DFT results

r2SCAN+rVV10 run on HgS2O6F2 (P-3) finished: per-atom electron population of the occupied Hg(5d) states = 9.9, DOS-weighted average of E − E_VBM over occupied Hg 5d states = -4.24 eV, per-atom electron population of the occupied S(3p) states = 1.3, DOS-weighted average of E − E_VBM over occupied S 3p states = -6.38 eV, per-atom electron population of the occupied O(2p) states = 4.9, DOS-weighted average of E − E_VBM over occupied O 2p states = -3.11 eV
r²SCAN run on Mn2Fe2Ni2GaAl (P-4m2) finished: per-atom electron population of the occupied Mn(3d) states = 5.7, mean energy of the filled manganese 3d states measured from the Fermi level = -2.68 eV, per-atom electron population of the occupied Fe(3d) states = 6.9, mean energy of the filled iron 3d states measured from the Fermi level = -2.12 eV, per-atom electron population of the occupied Ni(3d) states = 8.9, mean energy of the filled nickel 3d states measured from the Fermi level = -2.28 eV
r2SCAN+rVV10 run on C₁₈H₉F₄N₃O₄ (P1̄) finished: per-atom electron population of the occupied C(2p) states = 2.6, DOS-weighted average of E − E_VBM over occupied C 2p states = -4.88 eV, per-atom electron population of the occupied H(1s) states = 0.7, DOS-weighted average of E − E_VBM over occupied H 1s states = -5.50 eV, per-atom electron population of the occupied O(2p) states = 4.5, DOS-weighted average of E − E_VBM over occupied O 2p states = -3.61 eV
r2SCAN+rVV10 run on Rb₃Ca₂PaTe₆ (C2/m) finished: per-atom electron population of the occupied Rb(4p) states = 6.0, DOS-weighted average of E − E_VBM over occupied Rb 4p states = -10.67 eV, per-atom electron population of the occupied Pa(6d) states = 2.8, per-atom electron population of the occupied Pa(5f) states = 1.7, DOS-weighted average of E − E_VBM over occupied Pa 5f states = -0.52 eV, per-atom electron population of the occupied Te(5s) states = 1.8
r²SCAN run on SrAuZn₂Sn (Imm2) finished: per-atom electron population of the occupied Au(5d) states = 9.7, mean energy of the filled gold 5d states measured from the Fermi level = -4.87 eV, per-atom electron population of the occupied Zn(3d) states = 10, mean energy of the filled zinc 3d states measured from the Fermi level = -7.47 eV, per-atom electron population of the occupied Sn(5s) states = 1.7, mean energy of the filled tin 5s states measured from the Fermi level = -7.47 eV
r²SCAN run on Ba₂Au₃Al₄Ge (P4̄m2) finished: per-atom electron population of the occupied Ge(4s) states = 1.5, mean energy of the filled germanium 4s states measured from the Fermi level = -8.35 eV, per-atom electron population of the occupied Ge(4p) states = 3.1, mean energy of the filled germanium 4p states measured from the Fermi level = -3.11 eV
r²SCAN run on Y2Pt9Zn (P4/mmm) finished: per-atom electron population of the occupied Y(4d) states = 2.2, mean energy of the filled yttrium 4d states measured from the Fermi level = -3.38 eV, per-atom electron population of the occupied Pt(5d) states = 9.0, mean energy of the filled platinum 5d states measured from the Fermi level = -3.13 eV, per-atom electron population of the occupied Zn(3d) states = 10, mean energy of the filled zinc 3d states measured from the Fermi level = -7.06 eV
r²SCAN run on Sr₂Pt₃AuGa₄ (P4̄m2) finished: per-atom electron population of the occupied Ga(4p) states = 2.3, mean energy of the filled gallium 4p states measured from the Fermi level = -3.27 eV
r2SCAN+rVV10 run on CsNaZnTe2 (C2/c) finished: per-atom electron population of the occupied Cs(5p) states = 6.0, DOS-weighted average of E − E_VBM over occupied Cs 5p states = -8.65 eV, per-atom electron population of the occupied Zn(3d) states = 10, DOS-weighted average of E − E_VBM over occupied Zn 3d states = -6.47 eV, per-atom electron population of the occupied Te(5s) states = 1.8, DOS-weighted average of E − E_VBM over occupied Te 5s states = -10.23 eV
r2SCAN+rVV10 run on LaICl2 (P21/m) finished: per-atom electron population of the occupied La(5d) states = 1.6, per-atom electron population of the occupied La(4f) states = 0.2, DOS-weighted average of E − E_VBM over occupied La 4f states = -1.91 eV, per-atom electron population of the occupied I(5p) states = 5.3, DOS-weighted average of E − E_VBM over occupied I 5p states = -1.10 eV, per-atom electron population of the occupied Cl(3p) states = 5.4
r²SCAN run on Nb6W5Mn (Immm) finished: per-atom electron population of the occupied Nb(4d) states = 4.3, mean energy of the filled niobium 4d states measured from the Fermi level = -2.23 eV, per-atom electron population of the occupied W(5d) states = 5.0, mean energy of the filled tungsten 5d states measured from the Fermi level = -2.09 eV, per-atom electron population of the occupied Mn(3d) states = 5.6, mean energy of the filled manganese 3d states measured from the Fermi level = -2.47 eV
r²SCAN run on ScRh₆Ir (P4/mmm) finished: per-atom electron population of the occupied Sc(3d) states = 1.8, mean energy of the filled scandium 3d states measured from the Fermi level = -2.65 eV, per-atom electron population of the occupied Rh(4d) states = 8.2, mean energy of the filled rhodium 4d states measured from the Fermi level = -2.92 eV, per-atom electron population of the occupied Ir(5d) states = 7.8, mean energy of the filled iridium 5d states measured from the Fermi level = -3.67 eV
r²SCAN run on Ti5Rh6In (P2/m) finished: per-atom electron population of the occupied In(5p) states = 2.5, mean energy of the filled indium 5p states measured from the Fermi level = -3.65 eV
r2SCAN+rVV10 run on C₆H₆O₂S (P2₁/c) finished: per-atom electron population of the occupied S(3p) states = 4.4, DOS-weighted average of E − E_VBM over occupied S 3p states = -1.37 eV
r²SCAN run on EuSbBS4 (Pnma) finished: per-atom electron population of the occupied Eu(5d) states = 1.2, per-atom electron population of the occupied Eu(4f) states = 6.9, DOS-weighted average of E − E_VBM over occupied Eu 4f states = -0.08 eV, per-atom electron population of the occupied Sb(5s) states = 1.8, DOS-weighted average of E − E_VBM over occupied Sb 5s states = -9.67 eV, per-atom electron population of the occupied Sb(5p) states = 2.4
r2SCAN+U+rVV10 run on BaAgCuBr₅ (C2/c) finished: per-atom electron population of the occupied Ag(4d) states = 9.7, mean energy of the filled silver 4d states measured from the Fermi level = -3.27 eV, per-atom electron population of the occupied Ba(5p) states = 6.0, mean energy of the filled barium 5p states measured from the Fermi level = -12.52 eV, per-atom electron population of the occupied Cu(3d) states = 9.7, mean energy of the filled copper 3d states measured from the Fermi level = -2.41 eV
r²SCAN run on Zr₄ZnAlC₂ (P6̄m2) finished: per-atom electron population of the occupied Zr(4d) states = 2.9, mean energy of the filled zirconium 4d states measured from the Fermi level = -2.21 eV, per-atom electron population of the occupied Zn(3d) states = 9.9, mean energy of the filled zinc 3d states measured from the Fermi level = -6.77 eV, per-atom electron population of the occupied Al(3p) states = 2.2, mean energy of the filled aluminum 3p states measured from the Fermi level = -1.86 eV
r2SCAN+rVV10 run on CsLiBeBr4 (P21/m) finished: per-atom electron population of the occupied Cs(5p) states = 6.0, DOS-weighted average of E − E_VBM over occupied Cs 5p states = -7.08 eV, per-atom electron population of the occupied Br(4p) states = 5.5, DOS-weighted average of E − E_VBM over occupied Br 4p states = -1.82 eV
r²SCAN run on Ca₂MgPtO₆ (P2₁/c) finished: per-atom electron population of the occupied Pt(5d) states = 7.1, mean energy of the filled platinum 5d states measured from the Fermi level = -5.22 eV, per-atom electron population of the occupied O(2p) states = 5.1, mean energy of the filled oxygen 2p states measured from the Fermi level = -2.54 eV
r2SCAN+rVV10 run on CsRbAu₂ZrTe₄ (P2) finished: per-atom electron population of the occupied Cs(5p) states = 6.0, DOS-weighted average of E − E_VBM over occupied Cs 5p states = -8.80 eV, per-atom electron population of the occupied Rb(4p) states = 6.0, DOS-weighted average of E − E_VBM over occupied Rb 4p states = -11.71 eV, per-atom electron population of the occupied Au(5d) states = 9.8, DOS-weighted average of E − E_VBM over occupied Au 5d states = -3.88 eV
r²SCAN run on LaMgPd₂P₂ (P3̄m1) finished: per-atom electron population of the occupied La(5d) states = 2.1, per-atom electron population of the occupied La(4f) states = 0.2, mean energy of the filled lanthanum 4f states measured from the Fermi level = -1.71 eV, per-atom electron population of the occupied Pd(4d) states = 9.3, mean energy of the filled palladium 4d states measured from the Fermi level = -3.40 eV, per-atom electron population of the occupied P(3p) states = 4.0
r2SCAN+rVV10 run on C₁₀H₈N₆O₄Tl₂ (P2₁/c) finished: per-atom electron population of the occupied Tl(6s) states = 1.9, DOS-weighted average of E − E_VBM over occupied Tl 6s states = -3.23 eV, per-atom electron population of the occupied Tl(6p) states = 0.5, DOS-weighted average of E − E_VBM over occupied Tl 6p states = -4.14 eV, per-atom electron population of the occupied C(2p) states = 2.4, DOS-weighted average of E − E_VBM over occupied C 2p states = -5.74 eV
r2SCAN+rVV10 run on SrRuGe (P4/nmm) finished: per-atom electron population of the occupied Ru(4d) states = 7.7, mean energy of the filled ruthenium 4d states measured from the Fermi level = -2.12 eV, per-atom electron population of the occupied Ge(4s) states = 1.5, mean energy of the filled germanium 4s states measured from the Fermi level = -8.97 eV, per-atom electron population of the occupied Ge(4p) states = 3.2, mean energy of the filled germanium 4p states measured from the Fermi level = -3.02 eV
r2SCAN+U run on ReO3-type FeF₃ (Pm3̄m) finished: per-atom electron population of the occupied Fe(3d) states = 5.5, DOS-weighted average of E − E_VBM over occupied Fe 3d states = -4.56 eV, per-atom electron population of the occupied F(2p) states = 5.7, DOS-weighted average of E − E_VBM over occupied F 2p states = -1.78 eV